| Crystal | Symmetry | Theory | Average distance from Ta to its 12 nearest neighbors [angstrom] |
|---|---|---|---|
| Al6VTa | Cmmm, orthorhombic | DFT (PBEsol) | 2.782 |